Computed values

Calculations on the point defect Pb_Bi (8-fold site) in Bi₃O₄Br [#123] (1 in 12) with evGW@r2SCAN (remark: doubtful) yield a calculated largest E_g near the Fermi energy of 1.315 eV.
With DFT (LDA), we obtain for Cs₂ScCl₅ [#123] a calculated largest E_g near the Fermi energy of 3.361 eV and a calculated energy of the lowest unoccupied state relative to the highest occupied state of 3.361 eV.
Calculations on the neutral point defect V_O (site 1 of 3) in BaSrAl₄O₈ [#44] (28-atom cell) with DFT (r2SCAN) yield a calculated largest E_g near the Fermi energy of 3.591 eV and a calculated energy of the lowest unoccupied state relative to the highest occupied state of 3.591 eV.
With hybrid DFT (HSE06), we obtain for In₂Ga₃P₄Sb [#1] a calculated largest E_g near the Fermi energy of 0.360 eV and a calculated energy of the lowest unoccupied state relative to the highest occupied state of 0.360 eV.
Calculations on the neutral point defect V_H (site 2 of 2) in H₂CuSeO₅ [#2] (36-atom cell) with r2SCANh (remark: doubtful) yield a calculated largest E_g near the Fermi energy of 1.408 eV.
Calculations on HgTe [P3221] with PBEsol+D3 yield a calculated largest E_g near the Fermi energy of 0.683 eV and a calculated energy of the lowest unoccupied state relative to the highest occupied state of 0.683 eV. Experimentally, HgTe (phase not stated) has a band gap of 0.0 eV (zero-gap material).
With r2SCAN+rVV10, we obtain for W2CrSe4Te2 [P3m1] (remark: not the ground state; doubtful) a calculated largest E_g near the Fermi energy of 0.727 eV.
Calculations on the point defect Be_Zn (site 2 of 3) in 6H-ZnS (1 in 18) with DSH yield a calculated largest E_g near the Fermi energy of 4.063 eV and a calculated energy of the lowest unoccupied state relative to the highest occupied state of 4.063 eV. Experimentally, undoped ZnS (6H, P63mc) has a band gap of 3.84 eV.